1. Ga4In3P5As2 (R3m): TASK calculated minimum direct energy gap 1.187 eV